DFT results

PET-OMat-S (machine-learned potential) run on Ca₃Sn₅GeP₆ (Cm) (remark: doubtful: it includes the strain energy of another functional's geometry) finished: E_mix (ref. CaGe₂P₂ and CaSn₂P₂, both R3̄m) = 5.444 meV/atom